- rhombohedral RbSbF6 (R-3): r2SCAN meta-GGA ΔHf -2.79 eV atom⁻¹
- Ca2LaPd4Ga2 (C2/m): r2SCAN meta-GGA La 5d orbital occupancy per atom 2.0, centre of gravity of the occupied La 5d states with respect to the Fermi energy -2.52 eV, La 4f orbital occupancy per atom 0.2, centre of gravity of the occupied La 4f states with respect to the Fermi energy -2.12 eV, Pd 4d orbital occupancy per atom 9.4, centre of gravity of the occupied Pd 4d states with respect to the Fermi energy -3.31 eV
- tetragonal calcium ruthenium carbide (CaRu2C2) (I4/mmm): r2SCAN meta-GGA interband contribution to ε2 at 0.5 eV 26, interband contribution to ε2 at 0.75 eV 19, interband contribution to ε2 at 1 eV 12, interband contribution to ε2 at 1.25 eV 11, interband contribution to ε2 at 1.5 eV 10, interband contribution to ε2 at 2 eV 9.6
- CdB2O2(OH)4 (C2/c): r2SCAN shifted to the HSE06 gap long-wavelength refractive index 1.66, optical dielectric constant 2.76, n(589 nm) 1.67, optical birefringence (λ → ∞) 0.012, birefringence Δn at 589 nm 0.012, V-number 77
- monoclinic lithium scandium uranium selenide (Li3ScU2Se6) (C2/m): r2SCAN meta-GGA ΔHf -1.65 eV atom⁻¹
- orthorhombic calcium tantalum nitride (Ca2TaN3) (Cmc21): r2SCAN meta-GGA main component Vzz of the EFG tensor at Ca -1.50 ×10²¹ V/m², Ca quadrupolar asymmetry parameter ηQ 0.44, Ca quadrupolar coupling magnitude 1.48 MHz, maximum calcium nuclear quadrupole resonance (NQR) frequency 0.310 MHz, main component Vzz of the EFG tensor at Ta 24.1 ×10²¹ V/m², Ta quadrupolar asymmetry parameter ηQ 0.02
- monoclinic praseodymium cobalt carbide (PrCoC2) (Cc): r2SCAN meta-GGA (remark: 4f moments left out) logarithmic volume derivative of the magnetic moment 5.28, inverse volume compressibility 164 GPa
- La3Au4Sn2 (C2/m), 119Sn Mössbauer spectrum: r2SCAN meta-GGA Sn isomer shift relative to CaSnO3 or SnO2 1.82 mm/s, ΔEQ(Sn) -0.58 mm/s, main component Vzz of the EFG tensor at Sn 6.81 ×10²¹ V/m², Sn quadrupolar asymmetry parameter ηQ 0.45